First-principles data

At the optB88-vdW on rev-vdW-DF2 geometries level, an ordered monolayer of the carboxylic acid C7H6O2 (R-COOH → RCOO* + ½ H2, R = phenyl) on bare Cu(100) (3.94 molecules per nm², 2 per cell) (remark: not checked against measurements; noisy by about 0.05 eV) shows a work function of the uncoated surface of 4.86 eV.
At the B3LYP-D4/C-PCM level, the intermediate in the aqueous cleavage of the Si-O bond of Si(CH3)3-OSi(CH3)3 by OH⁻ (3 further explicit waters, etchant at 1 mol/L, associative path; at this point: adduct) shows a Si-O distance (bond to the leaving group) of 1.841 Å.
According to r2SCAN+rVV10//rev-vdW-DF2, the reaction CN* → C* + N* on Hf/N-terminated HfN(100) (remark: the same calculation in rev-vdW-DF2 missed its lab check; the program warned about an electronic state; a much lower path may exist) has an activation barrier from the adsorbed reactant of 3.37 eV.
According to RPBE ΔSCF on r2SCAN+rVV10 geometries, an F atom (in C4F6; bonded to C; F-C 1.35 Å; one of 2 alike) of reacted octafluorocyclobutane (split into C4F6 (on Ti) and 2 × F (on Ti)) on clean TiN(100) surface (adsorbed at a surface density of 0.86 × 10¹⁴ per cm²) (remark: not checked against measurements; other products may be lower; a charge-transfer final state, so the main line may lie higher) has a core-level F 1s binding-energy shift (relative to F bonded to C in gaseous C4F8, after adding the adsorbate-free surface's work function) of -3.29 eV.
At the RPBE//rev-vdW-DF2 level, the surface reaction CH₂CHC(C)O_ads → CHCHC(C)O_ads + H_ads on single-crystal Mo(321) shows an activation barrier from the adsorbed reactant of 0.61 eV.
At the ωB97M(2)//PBE0-D3(BJ) level, the gas-phase reaction MoCl5(OH) → MoCl5 + OH (remark: not checked against measurements) shows a bond dissociation enthalpy at 298 K of 203.1 kJ/mol.
According to r2SCAN ΔSCF on r2SCAN+rVV10 geometries, a surface Ga atom (bonded to 3 N and 2 F; 1.8 Å below the surface's top heavy atom; one of 3 alike) of GaN(0001) with 3/4 ML of F (1 ML = one per top-layer Ga atom) (remark: its lab check passed, but had no case like this; the slab has an unscreened polarization field; the slab's own field lowers the top's lines by roughly 0.2 eV against the substrate's) has a core-level Ga 2p3/2 binding-energy shift (relative to the substrate's own line) of 0.72 eV and an initial-state part of the Ga 2p3/2 shift (relative to the substrate's own line) of 0.29 eV.
According to HSE06-D3(BJ)//r2SCAN+rVV10, the ligand transfer F* + BCl3 → Cl* + BFCl2, which hands Cl to a top Mg atom (originally bonded to 5 F) on MgF2(110) (1.58 nm² cell) (remark: not checked against measurements) has an adsorption energy before reaction (negative if bound) of -0.88 eV.
According to LAK on r2SCAN geometries, an O atom (bonded to 3 In and 1 Ga at 1.98 to 2.29 Å) in a-In–Ga–Zn–O with cation ratio In:Ga:Zn = 4:1:1 (defect-free quenched configuration #4) (remark: such values missed their lab check; a learned potential made the glass) has a quadrupole coupling C_Q of ¹⁷O of -1.60 MHz.
According to r2SCAN+rVV10, tricarbonyl(trimethylenemethane)ruthenium adsorbed on a full inhibitor layer of butylphosphonic acid (bound by BuPO3H2 + OH* → PC4H10O3* + H2O; 1.4 per nm²), less one molecule per cell, on amorphous WO₃, OH coverage 4.1 nm⁻² (native WOx model) (simulation cell cross-section 1.46 nm²) (remark: not checked against measurements; one patch of a glass that a learned potential made) has a molecular adsorption energy (negative if bound) of -0.75 eV.
At the DD-r2SCAN level, a defect pair of a C antisite on the Si site and a H interstitial in 4H-silicon carbide (energetically preferred configuration in each charge state) (remark: not checked against measurements) shows a lowest principal value of the elastic dipole (positive if it expands the crystal) (charge +1, Fermi level at the valence band top) of -15.9 eV, a middle principal value of the elastic dipole (positive if it expands the crystal) (charge +1, Fermi level at the valence band top) of -9.8 eV and a highest principal value of the elastic dipole (positive if it expands the crystal) (charge +1, Fermi level at the valence band top) of 10.1 eV.
At the scalar-relativistic CCSD(T) level, a pair of neutral Ga and Ru atoms in vacuum (lowest-energy state found, zero impact parameter, as a function of c.m. collision energy) (remark: not checked against measurements) shows a distance of closest approach (at 1 eV) of 1.801 Å, a distance of closest approach (at 3 eV) of 1.711 Å, a distance of closest approach (at 10 eV) of 1.545 Å, a distance of closest approach (at 30 eV) of 1.339 Å and a distance of closest approach (at 100 eV) of 1.079 Å.